formula & case & method & remark & lg(r_net / s⁻¹) per site, competing pathways excluded, T = 150 °C & lg(r_net / s⁻¹) per site, competing pathways excluded, T = 250 °C & lg(r_net / s⁻¹) per site, competing pathways excluded, T = 350 °C \\
\hline
clean (0001) facet of Ru & reaction Ru(PhEt)(Et-chd) → Ru(PhEt)* + Et-chd* (Ru(PhEt)(Et-chd) = (1-ethyl-1,4-cyclohexadiene)(ethylbenzene)ruthenium) at a full inhibitor layer of 3-hexyne (bound by hexyne → C6H9* + ½ H2; 3.2 per nm²), less one molecule per cell,, A = 1.57 nm², P = 10 Pa & transition-state theory on rev-vdW-DF2//r2SCAN+rVV10 & not checked against measurements; from a constrained structure, not a true saddle; the final products' energy is unknown; with estimated vibrations & -50.2 & -40.6 & -34.1 \\